Computed values

VNi<sub>7</sub> (No. 225), neutral nickel vacancy (Vac<sub>Ni</sub>) (next to 12 Ni), Ni-rich limit, 32-atom supercell; DFT (PBEsol); formation energy 1.7 eV